| compound | symmetry | system | theory | E_vac − E_CBM [eV] |
|---|---|---|---|---|
| ordered In0.5Ga0.5Sb(11-20) slab | P3m1 | 4.5 Å film | DFT (PBE) | 3.7 |
| MgSn2O3(010) slab | P2_1/m | 6.0 Å film | PBE0@PBE | 2.5 |
| tetragonal scheelite BiVO4(001) slab | I4_1/a | 5.8 Å film | DFT (r2SCAN) | 4.6 |
| Sc2CSe(11-20) slab | R3m | 11.4 Å film | DFT (PBE) | 2.4 |